Within DFT (LDA), RbCuWO4 in I-4 (-3% biaxial strain in the (001) plane) is found to have a theoretical smallest valence-to-conduction band gap at the same k-point of 2.304 eV.